{"formula": "Cm3BO6", "sg": "Cmc21", "xc": "r2SCAN+rVV10", "largest atomic moment [μB]": 6.29, "magnetisation [T]": 0.00, "lead of parallel spins over the best other order [meV per magnetic atom]": -27}
{"formula": "I2TeV2", "sg": "P-3m1, trigonal", "xc": "r2SCAN+rVV10", "largest atomic moment [μB]": 2.65, "magnetisation [T]": 0.00, "lead of parallel spins over the best other order [meV per magnetic atom]": -43}
{"formula": "CaCoO2", "sg": "I-42d, tetragonal", "xc": "r2SCAN+U", "largest atomic moment [μB]": 2.48, "magnetisation [T]": 0.00, "lead of parallel spins over the best other order [meV per magnetic atom]": -7}
{"formula": "InNp2Pt2", "sg": "P4/mbm, tetragonal", "xc": "r2SCAN", "largest atomic moment [μB]": 3.50, "magnetisation [T]": 0.00, "size of the spin polarisation at Fermi level [%]": 0.0, "lead of parallel spins over the best other order [meV per magnetic atom]": -26}
{"formula": "Cd3MnTe4", "sg": "Pnma, orthorhombic", "xc": "r2SCAN+rVV10", "largest atomic moment [μB]": 4.37, "magnetisation [T]": 0.00, "lead of parallel spins over the best other order [meV per magnetic atom]": -8}
{"formula": "GeMn4P3Sr2", "sg": "P4/mmm, tetragonal", "xc": "r2SCAN", "largest atomic moment [μB]": 3.68, "magnetisation [T]": 0.00, "size of the spin polarisation at Fermi level [%]": 0.0, "lead of parallel spins over the best other order [meV per magnetic atom]": -357}
{"formula": "FeIr5Mn4", "sg": "P4/m, tetragonal", "xc": "r2SCAN", "largest atomic moment [μB]": 3.44, "magnetisation [T]": 0.00, "size of the spin polarisation at Fermi level [%]": 0.0, "lead of parallel spins over the best other order [meV per magnetic atom]": -131}
{"formula": "KMnO2", "sg": "Pmmn, orthorhombic", "xc": "r2SCAN+U+rVV10", "largest atomic moment [μB]": 3.31, "magnetisation [T]": 0.00, "lead of parallel spins over the best other order [meV per magnetic atom]": -56.6}
{"formula": "Mn4Si", "sg": "Immm, orthorhombic", "xc": "r2SCAN", "largest atomic moment [μB]": 3.43, "magnetisation [T]": 0.00, "size of the spin polarisation at Fermi level [%]": 0.0, "lead of parallel spins over the best other order [meV per magnetic atom]": -192.1}
{"formula": "KMn2PS", "sg": "I4mm, tetragonal", "xc": "r2SCAN+rVV10", "largest atomic moment [μB]": 3.78, "magnetisation [T]": 0.00, "lead of parallel spins over the best other order [meV per magnetic atom]": -565}
{"formula": "CCr2PrSi2", "sg": "P4/mmm, tetragonal", "xc": "PBE", "remark": "4f moments left out", "largest atomic moment [μB]": 0.73, "magnetisation [T]": 0.21, "size of the spin polarisation at Fermi level [%]": 21, "lead of parallel spins over the best other order [meV per magnetic atom]": 1.3}
{"formula": "MnGa4O8", "sg": "C2/m", "xc": "r2SCAN+U", "remark": "the magnetic order is undecided", "largest atomic moment [μB]": 2.61, "magnetisation [T]": 0.25, "lead of parallel spins over the best other order [meV per magnetic atom]": 0.0}
{"formula": "Gd2PbPd2", "sg": "P4/mbm, tetragonal", "xc": "PBE", "largest atomic moment [μB]": 6.94, "magnetisation [T]": 0.00, "size of the spin polarisation at Fermi level [%]": 0.0, "lead of parallel spins over the best other order [meV per magnetic atom]": -8}
{"formula": "CrF5Sc", "sg": "C2/c, monoclinic", "xc": "r2SCAN+U+rVV10", "remark": "the magnetic order is undecided", "largest atomic moment [μB]": 3.05, "magnetisation [T]": 0.00, "lead of parallel spins over the best other order [meV per magnetic atom]": 0.0}
{"formula": "Co4LaMg", "sg": "F-43m, cubic", "xc": "r2SCAN", "largest atomic moment [μB]": 1.65, "magnetisation [T]": 0.68, "size of the spin polarisation at Fermi level [%]": 77, "lead of parallel spins over the best other order [meV per magnetic atom]": 20}
{"formula": "Li2O3Rh", "sg": "C2/m, monoclinic", "xc": "r2SCAN", "remark": "the magnetic order is undecided", "largest atomic moment [μB]": 0.55, "magnetisation [T]": 0.22, "size of the spin polarisation at Fermi level [%]": 100, "lead of parallel spins over the best other order [meV per magnetic atom]": 2}